Computed values

When AlInSi2Te6 in P312 is calculated with HSE03, the mean electron effective mass is 0.29 electron masses.